With HSE06 ΔSCF on r²SCAN+rVV10 geometries, we obtain for a Cl atom (bonded to Zr; Cl-Zr 2.34 Å; one of 2 alike) of intact adsorbed ZrCl4 on amorphous SiO2 surface at a coverage of 4.1 Si-CH3 groups per nm² (θ = 0.69 nm⁻²) (remark: not checked against measurements; one small patch, and a learned potential made the glass; at best metastable, as a reacted form is lower) a Cl 2p3/2 XPS chemical shift referenced to the Cl atom bonded to Zr in the free ZrCl4 molecule of -2.36 eV.